* NiPd2ZrSi4 [Pm, No. 6]: MACE-MPA-0 (machine-learned potential) shear modulus (Hill average) 50.98 GPa, Young's modulus (Hill average) 135.2 GPa, Poisson's ratio (Hill average) 0.326, longitudinal speed of sound in a polycrystal 5.449 km/s, transverse speed of sound in a polycrystal 2.766 km/s, elastic Debye temperature 375.9 K